PBE0 run on ordered In0.5Al0.5N (P3m1, no. 156) finished: theoretical bandgap = 2.78 eV; vs observed: In0.5Al0.5N (alloy, wurtzite, P63mc): optical gap = 2.56 eV (film, sputtered on sapphire, degenerate n-type 10^20-10^21 cm-3, Burstein-Moss shifted)